First-principles data

The (111) surface of Cr3Co2SiC (Fd-3m) was studied in PBEsol, where its surface formation energy equals 2.84 J m⁻². Within r2SCAN, IrIn2O5 (Cc) is found to have a D_calc of 8.56 g/cc, an energy above the lowest-energy combination of other phases of 84 meV atom⁻¹, a cohesive energy (E_coh) of 4.69 eV atom⁻¹ and a DOS at E_F of 0.12 per eV per atom. Within HSE06, VCr4CuOS7 (R3m) is found to have a calculated lowest direct bandgap of 1.80 eV. Within r2SCAN+rVV10, Rh2Pd3Bi4 (Cmcm) is found to have a total magnetic moment per atom of 0.00 μ_B/atom. Within r2SCAN, AlPO4 (I4/m) is found to have a G of 35 GPa and an elastic modulus (E) of 92 GPa. Experiment gives AlPO4 (berlinite, P3121) a shear modulus of 33 GPa (298 K, isotropic average, constant electric field). Within r2SCAN, Ba2CrRuO6 (P-3m1) is found to have an average volume per atom of 13.0 Å3/atom. The (100) surface of Mg3SbN (Pm-3m) was studied in r2SCAN, where its ionization energy equals 4.82 eV. Sc4Se5 (P21/c) was studied in r2SCAN+rVV10, where its total magnetic moment per atom equals 0.00 μ_B/atom.